DFT results

Calculations on a-In-W-O (In:W = 14:1) containing an H_i defect (Fermi level at the conduction band minimum, against ½H2) with DD-PBE0 (remark: a learned potential made the glass; not checked against measurements; single trapped electrons weren't searched, and may be lower in hybrids) yield a site-to-site variation (standard deviation) of ΔH_f for the defect with charge +1 of 0.25 eV and a std. dev. of ΔE_f among defect sites (charge state -1, only hydride sites kept at -1) of 0.23 eV.